Computed values

(10-10) wurtzite cadmium(II) telluride surface, d_slab = 4.0 Å by DFT-PBE → E_vac − E_VBM 5.37 eV; vs observed: CdTe (F-43m): ionisation energy = 5.78 eV